DFT results

Hf4Zr2CoBi2 in Amm2, #38 by r²SCAN → density 11.79 g/cm³, mean distance to the nearest neighbour 2.822 Å, lattice constant a 3.638 Å, lattice constant b 13.58 Å, lattice constant c 7.833 Å, mean distance from the Co site to its 9 nearest neighbours 2.740 Å
VNiAs in Pnma, #62, +3% strain along the [100] axis, no transverse cell relaxation by PET-MAD-S 1.6 (machine-learned potential) → energy relative to the unstrained cell 8.121 meV/atom, uniaxial stress, positive in tension 6.693 GPa
C3H6MoN2O6 in P21/m, #11, external pressure of 3 GPa by r2SCAN+rVV10 (remark: doubtful: the result may have an error that comes from the set-up or the analysis) → hole mass (harmonic mean over directions) 4.259 m_e
BaSr2Ti3O9 in P-3m1, #164, +2.4% strain applied along the [11-20] axis by GGA-PBEsol (remark: doubtful: the result may have an error that comes from the set-up or the analysis) → mean electron mass 0.55 electron masses